crystal & functional & remark & standard deviation over samples of the transition level (+1/-1, between each charge's most stable site, counting only the hydride at -1) [eV] & standard deviation over samples of the transition level (+1/-1, between each charge's most stable site) [eV] \\
\hline
H interstitial in 3:1:2 (In:W:Zn) amorphous In-W-Zn oxide & HSE06 (relaxed in HSE06) & a learned potential made the glass; not checked against measurements; the RPA puts such levels lower in energy; single trapped electrons weren't searched, and may be lower in hybrids & 0.15 & 0.23 \\